Computed values

Formula  Space group  System  Theory  Remark  Result
cuprostibite (Cu2Sb)  -  -1.5% strain applied along the [110] axis  r2SCAN+SOC  -  density of states within about 0.2 eV of the Fermi energy 0.271 states/eV per atom; energy difference ΔE with respect to the unstrained lattice 0.951 meV atom⁻¹; tension-positive uniaxial stress -1.362 GPa
C2HfN2Zr3  Cm  -1.5% equibiaxial strain in (001)  LDA  doubtful: the k-mesh, or the interpolation on it, may be too coarse  density of states within about 0.2 eV of the Fermi energy 0.248 states/eV per atom
C4GeSi4Sn  P3m1  -2% equibiaxial strain in (10-10)  LDA  -  density of states within about 0.2 eV of the Fermi energy 0.087 states/eV per atom
Al4Se3Te3  P2/m  -  LDA  -  density of states within about 0.2 eV of the Fermi energy 0.183 states/eV per atom
CdCu3O4  P3m1  -  PBE  -  density of states within about 0.2 eV of the Fermi energy 0.994 states/eV per atom; spin polarization around the Fermi energy -20.70 %; max. atomic spin moment ms 0.355 Bohr magnetons
CHf5N4  R-3m  +3% equibiaxial strain in (0001)  PBEsol  -  density of states within about 0.2 eV of the Fermi energy 0.296 states/eV per atom; average in-plane stress (tensile positive) 14.63 GPa
D023 Al3Ti  -  -  PBEsol  -  density of states within about 0.2 eV of the Fermi energy 0.353 states/eV per atom
Al3CoNiRh  P4mm  in the unit cell of IrRhNiAl3  r2SCAN  -  density of states within about 0.2 eV of the Fermi energy 0.306 states/eV per atom; spin polarization around the Fermi energy 15.08 %; max. atomic spin moment ms 0.904 Bohr magnetons
FeS4Ta  P-6m2  -  PBEsol  -  density of states within about 0.2 eV of the Fermi energy 0.643 states/eV per atom; spin polarization around the Fermi energy -14.88 %; max. atomic spin moment ms 1.419 Bohr magnetons
CNb  F-43m  -  PBE  -  density of states within about 0.2 eV of the Fermi energy 0.497 states/eV per atom; mean carrier speed at the Fermi energy 5.343 10⁵ m/s
BiLi2PPb  P4mm  -  MS2  -  density of states within about 0.2 eV of the Fermi energy 0.363 states/eV per atom
NbPtS4  C2/m  external pressure of 1 GPa  LDA  -  density of states within about 0.2 eV of the Fermi energy 0.613 states/eV per atom
Si4VW  C2/m  +3% equibiaxial strain in (001), other strain components zero  PBE  -  density of states within about 0.2 eV of the Fermi energy 0.354 states/eV per atom; energy difference ΔE with respect to the unstrained lattice 33.34 meV atom⁻¹; average in-plane stress (tensile positive) 12.56 GPa
FeLiNiPt  Pmmm  -  r2SCAN  -  density of states within about 0.2 eV of the Fermi energy 0.556 states/eV per atom; mean carrier speed at the Fermi energy 4.458 10⁵ m/s; spin polarization around the Fermi energy -53.73 %; max. atomic spin moment ms 3.268 Bohr magnetons
Co2GeIn  Fm-3m  -  r2SCAN  -  density of states within about 0.2 eV of the Fermi energy 0.369 states/eV per atom; mean carrier speed at the Fermi energy 5.851 10⁵ m/s; spin polarization around the Fermi energy -2.11 %; max. atomic spin moment ms 0.955 Bohr magnetons
In3N4Y  Pm-3m  -  PBEsol  doubtful  density of states within about 0.2 eV of the Fermi energy 0.035 states/eV per atom
CdMgSi  I-4m2  -  r2SCAN  -  density of states within about 0.2 eV of the Fermi energy 0.448 states/eV per atom; mean carrier speed at the Fermi energy 7.044 10⁵ m/s
CoO6Sc2Sn  P-6m2  -  PBE  -  density of states within about 0.2 eV of the Fermi energy 0.210 states/eV per atom; spin polarization around the Fermi energy -69.83 %; max. atomic spin moment ms 2.749 Bohr magnetons
GePd3Si2Ti3  P-62m  -3.6% equibiaxial strain in (0001), other strain components zero  r2SCAN  -  density of states within about 0.2 eV of the Fermi energy 0.478 states/eV per atom; energy difference ΔE with respect to the unstrained lattice 53.89 meV atom⁻¹; average in-plane stress (tensile positive) -17.20 GPa
Se4TaZr  P2/m  -  PBE+D3(BJ)  -  density of states within about 0.2 eV of the Fermi energy 0.372 states/eV per atom
Cd3SeTe2  C222  -  PBEsol  -  density of states within about 0.2 eV of the Fermi energy 0.009 states/eV per atom
TiS2  P-3m1  -2.4% biaxial strain in the (0001) plane  PBE+D3(BJ)  -  density of states within about 0.2 eV of the Fermi energy 0.224 states/eV per atom; mean carrier speed at the Fermi energy 4.006 10⁵ m/s; energy difference ΔE with respect to the unstrained lattice 12.41 meV atom⁻¹; average in-plane stress (tensile positive) -4.502 GPa
CdAl  R-3m  -  WC  -  density of states within about 0.2 eV of the Fermi energy 0.327 states/eV per atom
Ru2TaTi  P4/mmm  +4.5% [110]/[001] shear strain  PBE  doubtful  density of states within about 0.2 eV of the Fermi energy 0.876 states/eV per atom